{"formula": "clean Mo(110)", "case": "loss peak (mostly the C-H stretch of CH3 bonded to N; the higher in wavenumber of 2 such) in the infrared difference spectrum (after less before, reacting groups only, field normal to the surface, 20 cm-1 line width) of the step NMe2* → NMe* + CH3* (earlier: NMe2 is adsorbed alone), supercell cross-section 1.1 nm²", "xc": "r2SCAN+rVV10", "remark": "such values missed their lab check in r2SCAN+rVV10; the product may have lower forms", "harmonic frequency [cm⁻¹]": 2982}
{"formula": "monoclinic ZrO2", "sg": "P21/c", "case": "Sc on Zr's site next to Ta on Zr's site, charge 0, atom: O with 1 Ta at 2.04 Å, 2 Zr at 2.16 to 2.27 Å and 1 Sc at 2.39 Å, 2.0 Å from the defect", "xc": "DFT-r2SCAN", "O Bader charge q (ground state) [e]": -1.31, "Bader charge difference Δq of O (defective minus pristine crystal) [e]": 0.05}
{"formula": "cubic indium(III) phosphide", "sg": "F4̄3m", "case": "Ta incorporated on the In sublattice, spin magnetic moments of 0 and 1 μB in charge states +2 and +1, respectively", "xc": "HISS", "remark": "from an extrapolated curve; such barriers missed their lab check, and real ones can be far lower", "ΔE_b for electron capture, q = +2 (classical, from potential energy curves along the configuration coordinate) [eV]": 1.38}
{"formula": "C on Si's site with added F near the interface of nitrided SiO2 on the polar faces of 4H-SiC", "case": "3.2 Å deep on the 4H-SiC side of interface 1, nitrided SiO₂/Si-face 4H-SiC(0001)", "xc": "HISS", "remark": "one site in one model; the passivant doesn't stay bonded at the defect; not checked against measurements", "E_bind of F (isolated-atom reference, positive = stable against loss of the atom), same charge +1 with and without the atom [eV]": 2.05, "energy released on capture of an isolated fluorine atom from vacuum (E_F − E_V = 0 in 4H-SiC) [eV]": 2.05}